Al(C2H5)I2 adsorbed on Al-terminated θ-CuAl2(001) by detailed balance with unit sticking on r2SCAN+rVV10//rev-vdW-DF2 (remark: the same calculation in rev-vdW-DF2 missed its lab check on binding energies) -> log10 of the desorption rate constant in s⁻¹ at 200 °C -2.4, log10 of the desorption rate constant in s⁻¹ at 300 °C 1.1, log10 of the desorption rate constant in s⁻¹ at 400 °C 3.5
low-density non-crystalline InGaZnO4 (mass density 5.24 g/cm³), O atom (bonded to 3 In and 1 Zn; 3.58 Å from the defect) at interstitial H (charge -1; as H on metal; nearest metals In at 1.8 Å, In at 2.9 Å, Zn at 3.3 Å, In at 3.4 Å and Zn at 3.5 Å) by DFT (r2SCAN) (remark: such values missed their lab check; a learned potential made the glass; usually not the lowest form at this charge) -> ¹⁷O quadrupolar coupling constant C_Q 2.95 MHz, quadrupole asymmetry parameter η 0.16
pseudomorphic Re/Ti(0001) by r2SCAN+rVV10 (remark: this method missed its lab check on wetting; the slab's magnetism may be an artefact) -> energy cost per film atom of growing monolayer 1 from strain-free bulk metal (negative when wetting is favoured) 0.39 eV, per-atom energy of added monolayer 2 with the unstrained bulk metal as zero 0.32 eV, per-atom energy of added monolayer 3 with the unstrained bulk metal as zero 0.30 eV, Δγ for the first monolayer, bulk-metal reference 0.83 J/m², average energy per atom to desorb the whole first monolayer as free atoms 7.57 eV, E_buried − E_overlayer per film atom, for the first monolayer under the top substrate layer -0.71 eV
cubic W (space group Im-3m), (6 5 -1) face, non-reconstructed, misoriented from the (110) plane by DFT (PBEsol) (remark: not checked against measurements) -> electron work function 4.75 eV